Computed values

[r²SCAN] double perovskite AlH6LiNa2: crystal density = 1.47 g/cm^3, E_hull (compound itself excluded from the hull) = -10 meV atom⁻¹, E_coh = 2.44 eV/atom; vs measured: density = 1.405 g/cm³
[HSE06] InLaTe2 [No. 166]: computed bandgap energy = 0.58 eV
[PBEsol] zirconium monohydride [No. 129]: crystal density = 5.98 g/cm^3, DOS at E_F = 0.61 per eV per atom
[r²SCAN] B3Ir2 [No. 166]: bulk modulus K = 300 GPa